First-principles data

When SnPt8Sr3 (R3m) is calculated with r2SCAN meta-GGA, the mean Bader charge (Sr) is 1.38 e, the mean Bader charge (Pt) is -0.60 e and the mean Bader charge (Sn) is 0.67 e.
We ran r²SCAN+U on AmCoCu2Ba2O7 (Pmmm) and found that its nearest neighbours (Co–O) is 1.83 Å, its nearest neighbours (Cu–O) is 1.93 Å, its nearest neighbours (Am–O) is 2.40 Å and its nearest neighbours (Ba–O) is 2.76 Å.
When Pd2Ca5Ge (I4/mcm) is calculated with r2SCAN meta-GGA, the volume is 26 Å³/atom.
We ran r²SCAN+rVV10 on Cs2Hg3I8·H2O (Cm) and found that its quadrupole coupling size (O) is 9.38 MHz and its highest NQR line (O) is 2.56 MHz.
When VAl2MgO6 (P1) is calculated with r²SCAN+U, the elastic constant (C11) is 423 GPa, the elastic constant (C12) is 165 GPa, the elastic constant (C13) is 118 GPa, the elastic constant (C22) is 373 GPa, the elastic constant (C23) is 109 GPa and the elastic constant (C33) is 381 GPa.
When MoZnF6 (R-3) is calculated with GW (G₀W₀@r²SCAN), the calculated band gap is 3.6 eV.
When MnCoTlSe3 (P21/m) is calculated with r2SCAN meta-GGA, the states at the Fermi level per eV per atom of its element (Tl 6s) is 0.017, the states at the Fermi level per eV per atom of its element (Tl 6p) is 0.075, the states at the Fermi level per eV per atom of its element (Co 3d) is 0.18, the states at the Fermi level per eV per atom of its element (Mn 3d) is 0.17 and the states at the Fermi level per eV per atom of its element (Se 4p) is 0.15.
We ran r2SCAN meta-GGA on SnZr3O (Cmcm) and found that its bulk modulus is 145 GPa.
When C12H12FN5O3 (P-1) is calculated with r²SCAN+rVV10, the electrons per atom (filled shells, N 2p) is 3.7, the band centre from the valence band top (filled shells, N 2p) is -4.98 eV, the electrons per atom (filled shells, F 2p) is 5.3 and the band centre from the valence band top (filled shells, F 2p) is -5.82 eV.
When IrNa2H5 (Pnma) is calculated with r2SCAN meta-GGA, the electron mass (along b) is 0.38 m_e, the electron mass (along a) is 1.2 m_e and the electron mass (along c) is 4.0 m_e.
We ran r²SCAN+rVV10 on CsGeI3 (R3m) and found that its bulk modulus is 14 GPa.
We ran r2SCAN meta-GGA on K2U7O22 (Pbam) and found that its mean Bader basin volume (K) is 21.7 Å³, its mean Bader basin volume (U) is 14.7 Å³ and its mean Bader basin volume (O) is 15.6 Å³.
We ran r2SCAN meta-GGA on CuSr3Te2O9 (P-3m1) and found that its nearest neighbours (Te–O) is 1.93 Å, its nearest neighbours (Cu–O) is 2.09 Å and its nearest neighbours (Sr–O) is 2.83 Å.
We ran r2SCAN meta-GGA on NaCmF4 (P3) and found that its mean Bader charge (Na) is 0.91 e, its mean Bader charge (Cm) is 2.33 e and its mean Bader charge (F) is -0.81 e.
We ran r2SCAN meta-GGA on YMn4S8 (R-3m) and found that its nearest neighbours (Mn–S) is 2.40 Å and its nearest neighbours (Y–S) is 2.70 Å.
When CeAgKCl6 (P-31c) is calculated with r²SCAN+rVV10 shifted to the HSE06 gap, the refractive index at 589 nm (across c) is 2.49 and the refractive index at 589 nm (along c) is 1.90.
When CaTe (P63/mmc) is calculated with r²SCAN+rVV10, the mean Bader charge (Ca) is 1.47 e and the mean Bader charge (Te) is -1.47 e.
When Zn2CuMg3 (Cmcm) is calculated with r2SCAN meta-GGA, the unscreened plasma energy of free electrons is 6.32 eV, the least unscreened plasma energy over polarisations is 5.60 eV, the lowest plasmon is 11.99 eV, the plasmonic quality −ε1/ε2 at 633 nm is 1.4, the sunlight absorbed by an opaque piece is 18 % and the daylight through a 10 nm film is 18 %.
We ran r2SCAN meta-GGA on AcTc2O8I (P-3m1) and found that its electron density of states mass is 2.7 m_e, its effective density of conduction states at 300 K is 1.1e+20 per cm³, its distance to the next conduction band is 0.00 eV, its hole mass is 28 m_e, its hole density of states mass is 32 m_e and its effective density of valence states at 300 K is 4.5e+21 per cm³.
When GaInCoO4 (Imma) is calculated with HSE06 hybrid DFT, the calculated least direct gap is 2.44 eV.
We ran r²SCAN+rVV10 on RbAgPu2Cl8 (P2/m) and found that its energy above hull is 99 meV/atom, its cohesive energy is 3.92 eV/atom, its density is 4.45 g/cm³ and its formation energy with spin-orbit coupling is -2.073 eV/atom.
When the 119Sn Mössbauer spectrum of Mg3AlSn2 (Cmmm) is calculated with r2SCAN meta-GGA, the isomer shift against CaSnO3 or SnO2 (Sn) is 2.29 mm/s, the quadrupole splitting (Sn) is 0.90 mm/s, the field gradient Vzz (Sn) is -10.5 ×10²¹ V/m² and the field gradient's asymmetry (Sn) is 0.40.
When Al2AuNi3Hf2 (P3m1) is calculated with r2SCAN meta-GGA, the bulk modulus is 167 GPa.
When InGaSn (Fmmm) is calculated with r2SCAN meta-GGA, the electrons per atom (filled shells, Ga 4p) is 2.0, the band centre from the Fermi level (filled shells, Ga 4p) is -4.21 eV, the electrons per atom (filled shells, Sn 5s) is 1.6, the band centre from the Fermi level (filled shells, Sn 5s) is -6.38 eV, the electrons per atom (filled shells, Sn 5p) is 2.1 and the band centre from the Fermi level (filled shells, Sn 5p) is -3.27 eV.